Computed values

ordered Mg$_{0.4}$Zn$_{0.6}$S$_{0.8}$Te$_{0.2}$ (R3m, No. 160) was studied in PBEsol, where its enthalpy of formation equals -0.9 eV atom⁻¹.